Computed values

transition-state theory on optB88-vdW//r²SCAN+rVV10 run on clean Ru(0001) surface, reaction Ru(EtCp)2 → C14H17Ru* + H* (by C-H scission; Ru(EtCp)2 = bis(ethylcyclopentadienyl)ruthenium) at a full inhibitor layer of butylphosphonic acid (bound by BuPO3H2 → PC4H10O3* + ½ H2; 5.7 per nm²), 1.57 nm² slab cell, gas phase at 10 Pa (remark: not checked against measurements; a structure isn't fully relaxed; a surface atom is drawn up, over an unknown barrier; from a constrained structure, not a true saddle; the reference layer relaxed to a lower form; with estimated vibrations) finished: log10 k_fwd (k_fwd in s⁻¹, adsorbed reactant) at 250 °C = -64.0
transition-state theory on optB88-vdW//r²SCAN+rVV10 run on amorphous Si₃N₄, surface groups: 4.3 NH₂/nm² + 4.3 NH/nm², reaction ZrCp(NMe2)3 → ZrC11H23N3* (in which the surface's N-Si bond parts; ZrCp(NMe2)3 = (cyclopentadienyl)tris(dimethylamido)zirconium), 1.16 nm² slab cell, gas phase at 10 Pa (remark: r2SCAN+rVV10 missed its lab check on sticking probabilities; its edge-sharing tetrahedra may be unusually reactive; one patch of a glass that a learned potential made; the slab has a lower form; with estimated vibrations) finished: log10 k_fwd (k_fwd in s⁻¹, adsorbed reactant) at 250 °C = -4.6
transition-state theory on rev-vdW-DF2//r²SCAN+rVV10 run on dimerized (100) face of Si₀.₅Ge₀.₅ (2×1 reconstruction, every dimer atom singly H-terminated), reaction Si-H* + SiMe3(NMe2) → Si-NMe2* + SiHMe3 (SiMe3(NMe2) = (dimethylamino)trimethylsilane), 1.22 nm² slab cell, gas phase at 10 Pa (remark: this method missed its lab check on sticking probabilities; one random arrangement of the alloy; with estimated vibrations) finished: log10 k_fwd (k_fwd in s⁻¹, adsorbed reactant) at 250 °C = -1.8
transition-state theory on rev-vdW-DF2//r²SCAN+rVV10 run on amorphous HfO2 with 6.7 OH per nm², reaction Hf(NMe2)4 → HfC8H24N4(H)* (in which the surface's O-H bond parts, with what it took from the surface in brackets; Hf(NMe2)4 = tetrakis(dimethylamido)hafnium) at a full inhibitor layer of CF3COOH (bound by CF3COOH + OH* → C2O2F3* + H2O; 4.2 per nm²), less one molecule per cell,, 1.19 nm² cell, gas at 10 Pa (remark: not checked against measurements; from a constrained structure, not a true saddle; one patch of a glass that a learned potential made; with estimated vibrations) finished: log10 k_fwd (k_fwd in s⁻¹, adsorbed reactant) at 250 °C = 8.3
transition-state theory on optB88-vdW//r²SCAN+rVV10 run on amorphous Al₂O₃ with 7.2 OH/nm², reaction O-[C4H12NSi]* + Hf(NMe2)4 → O-Hf(NMe2)3* + [C4H12NSi]NMe2 (Hf(NMe2)4 = tetrakis(dimethylamido)hafnium) at a full inhibitor layer of bis(dimethylamino)dimethylsilane (bound by SiMe2(NMe2)2 + H* → SiC4H12N* + C2H7N; 1.8 per nm²), 1.11 nm² slab cell, gas phase at 10 Pa (remark: not checked against measurements; from a constrained structure, not a true saddle; one patch of a glass that a learned potential made; the slab has a lower form; with estimated vibrations) finished: log10 k_fwd (k_fwd in s⁻¹, adsorbed reactant) at 250 °C = -12.8
transition-state theory on ωB97M-V//r²SCAN+rVV10 run on amorphous SiO₂ with 4.1 OH/nm², reaction O-[C3H9Si]* + RuCp2 → O-Ru(C5H5)* + [C3H9Si]C5H5 (RuCp2 = bis(cyclopentadienyl)ruthenium) at a full inhibitor layer of (dimethylamino)trimethylsilane (bound by SiMe3(NMe2) + H* → SiC3H9* + C2H7N; 2.8 per nm²), less one molecule per cell,, 1.45 nm² slab cell, gas phase at 10 Pa (remark: not checked against measurements; a higher saddle may lie on the way; an unconfirmed saddle; one patch of a glass that a learned potential made; the slab has a lower form; with estimated vibrations) finished: log10 k_fwd (k_fwd in s⁻¹, adsorbed reactant) at 250 °C = -28.0
transition-state theory on rev-vdW-DF2//r²SCAN+rVV10 run on bare Mo(110), reaction [C6H17N2Si]* + Mo(MeCp)(CO)2(NO) → [C6H17N2Si]Mo(MeCp)(CO)(NO)* + CO (Mo(MeCp)(CO)2(NO) = dicarbonyl(methylcyclopentadienyl)(nitrosyl)molybdenum) at a full inhibitor layer of bis(dimethylamino)dimethylsilane (bound by SiMe2(NMe2)2 → SiC6H17N2* + ½ H2; 2.0 per nm²), 1.54 nm² cell, gas at 10 Pa (remark: not checked against measurements; an unconfirmed saddle; with estimated vibrations) finished: log10 k_fwd (k_fwd in s⁻¹, adsorbed reactant) at 250 °C = -12.3
transition-state theory on optB88-vdW//r²SCAN+rVV10 run on 2×1-reconstructed Si(100) with both atoms of each dimer terminated by one H apiece, reaction Si-H* + SiH3(NSi2H6) → Si-NSi2H6* + SiH4, 1.18 nm² slab cell, gas phase at 10 Pa (remark: r2SCAN+rVV10 missed its lab check on sticking probabilities; the saddle covers only part of the step; with estimated vibrations) finished: log10 k_fwd (k_fwd in s⁻¹, adsorbed reactant) at 250 °C = -5.3
transition-state theory on rev-vdW-DF2//r²SCAN+rVV10 run on clean W(110) surface, reaction [C5H4N]* + HfI4 → I* + [C5H4N]HfI3* at a full inhibitor layer of pyridine (bound by pyridine → C5H4N* + ½ H2; 4.7 per nm²), 1.48 nm² slab cell, gas phase at 10 Pa (remark: not checked against measurements; from a constrained structure, not a true saddle; with estimated vibrations) finished: log10 k_fwd (k_fwd in s⁻¹, adsorbed reactant) at 250 °C = -4.0
transition-state theory on rev-vdW-DF2//r²SCAN+rVV10 run on clean TiN(100), reaction MoO2Cl2 → MoO2Cl* + Cl* at a full inhibitor layer of butyltrihydroxysilane (bound by Si(nBu)(OH)3 → SiC4H11O3* + ½ H2; 5.6 per nm²), 1.78 nm² slab cell, gas phase at 10 Pa (remark: not checked against measurements; from a constrained structure, not a true saddle; its electronic state is in doubt; with estimated vibrations) finished: log10 k_fwd (k_fwd in s⁻¹, adsorbed reactant) at 400 °C = -32.6
transition-state theory on rev-vdW-DF2//r²SCAN+rVV10 run on clean Co(0001) surface, reaction Hf(NMe2)4 → Hf(NMe2)3* + NMe2* (Hf(NMe2)4 = tetrakis(dimethylamido)hafnium) at a full inhibitor layer of acetic acid (bound by AcOH → C2H3O2* + ½ H2; 6.8 per nm²), 1.47 nm² slab cell, gas phase at 10 Pa (remark: not checked against measurements; a structure isn't fully relaxed; from a constrained structure, not a true saddle; the inhibitors move aside, over an unknown barrier; with estimated vibrations) finished: log10 k_fwd (k_fwd in s⁻¹, adsorbed reactant) at 250 °C = -25.2
transition-state theory on optB88-vdW//r²SCAN+rVV10 run on clean Cu(111) surface, reaction Hf(NMe2)4 → C8H23HfN4* + H* (by C-H scission; Hf(NMe2)4 = tetrakis(dimethylamido)hafnium) at a full inhibitor layer of butylphosphonic acid (bound by BuPO3H2 → PC4H10O3* + ½ H2; 5.4 per nm²), 1.48 nm² slab cell, gas phase at 10 Pa (remark: not checked against measurements; a surface atom is drawn up, over an unknown barrier; from a constrained structure, not a true saddle; with estimated vibrations) finished: log10 k_fwd (k_fwd in s⁻¹, adsorbed reactant) at 250 °C = -22.8
transition-state theory on rev-vdW-DF2//r²SCAN+rVV10 run on native oxide of Co metal (wurtzite CoO(0001) model, 5.7 bridging OH groups per nm²), reaction O-H* + Ru(EtCp)2 → O-Ru(EtCp)* + EtCpH (Ru(EtCp)2 = bis(ethylcyclopentadienyl)ruthenium) at a full inhibitor layer of butanethiol (bound by BuSH + OH* → C4H9S* + H2O; 5.7 per nm²), less one molecule per cell,, 1.40 nm² slab cell, gas phase at 10 Pa (remark: not checked against measurements; a structure isn't fully relaxed; from a constrained structure, not a true saddle; this method nearly closes the oxide's gap; with estimated vibrations) finished: log10 k_fwd (k_fwd in s⁻¹, adsorbed reactant) at 250 °C = -42.0
transition-state theory on optB88-vdW//r²SCAN+rVV10 run on hydroxylated (1̄11) surface of monoclinic ZrO₂, with 4.5 bridging OH groups per nm², reaction O-H* + HfCl4 → O-HfCl3* + HCl at a full inhibitor layer of butanal (bound by butanal + H* → C4H9O*; 3.0 per nm²), 1.33 nm² slab cell, gas phase at 10 Pa (remark: not checked against measurements; a lower path may exist; from a constrained structure, not a true saddle; the top may be a constrained point on the way into the layer; with estimated vibrations) finished: log10 k_fwd (k_fwd in s⁻¹, adsorbed reactant) at 250 °C = 0.5
transition-state theory on optB88-vdW//r²SCAN+rVV10 run on Cu2O(100) with 5.6 bridging OH per nm² (a model of copper's native oxide), reaction [C4H12NSi]* + Ru(tmm)(CO)3 → [C4H12NSi]Ru(tmm)(CO)2* + CO (Ru(tmm)(CO)3 = tricarbonyl(trimethylenemethane)ruthenium) at a full inhibitor layer of bis(dimethylamino)dimethylsilane (bound by SiMe2(NMe2)2 + H* → SiC4H12N* + C2H7N; 1.4 per nm²), 1.43 nm² cell, gas at 10 Pa (remark: not checked against measurements; an unconfirmed saddle; with estimated vibrations) finished: log10 k_fwd (k_fwd in s⁻¹, adsorbed reactant) at 250 °C = -7.7
transition-state theory on optB88-vdW//r²SCAN+rVV10 run on a-MoO₃ with 4.1 OH/nm² (Mo native oxide model), reaction [C6H6N]* + MoO2Cl2 → Cl* + [C6H6N]MoO2Cl at a full inhibitor layer of aniline (bound by aniline + OH* → C6H6N* + H2O; 2.7 per nm²), 1.46 nm² slab cell, gas phase at 10 Pa (remark: not checked against measurements; an unconfirmed saddle; one patch of a glass that a learned potential made; with estimated vibrations) finished: log10 k_fwd (k_fwd in s⁻¹, adsorbed reactant) at 400 °C = 3.6